Formula & Case & Functional & Remark & Spacing between cation layers 13 and 14 (counted from the polarization's positive face) [Å] & Spacing between cation layers 14 and 15 (counted from the polarization's positive face) [Å] & Spacing between cation layers 15 and 16 (counted from the polarization's positive face) [Å] \\
\hline
free-standing (011) slab of polar orthorhombic (Pca21) Hf0.5Zr0.5O2 with 16 cation layers & c-axis polarization, alternating hafnium and zirconium planes, uncovered surfaces & r²SCAN+rVV10 & not checked against measurements; it may have no barrier to the lower form; only metastable & 1.716 & 1.958 & 1.506 \\